Simulation summary

We ran DFT-PBEsol on Nb5RuSiGe in Pmm2 (1 + 1 superlattice) and found that its calculated electronic band gap is 0.00 eV. We ran SOGGA on Pb2CdSnSe2S2 in Pm, No. 6 (superlattice with 1/1 periodicity) and found that its calculated electronic band gap is 0.00 eV.